formula & case & functional & lattice thermal conductivity along the most conductive direction at 600 K from the Boltzmann transport equation with PBEsol [W/mK] & directionally averaged isotopically pure lattice thermal conductivity κ$_{lat}$ at 600 K from the Boltzmann transport equation with the PBEsol functional [W/mK] & 4ph share of the total scattering rate of heat-carrying phonons in a PBEsol phonon BTE calculation at 600 K [%] & Λ$_{50}$ (PBEsol phonon BTE, 600 K) [nm] & PBEsol lattice thermal conductivity κ$_a$ at T = 600 K from the Peierls–Boltzmann equation [W/mK] & lattice thermal conductivity along the b axis at 600 K from the Boltzmann transport equation with PBEsol [W/mK] \\
\hline
wakefieldite (yttrium vanadate) & temperature: 600 & PBEsol & 5.27 & 4.21 & 15.4 & 10.0 & 3.68 & 3.68 \\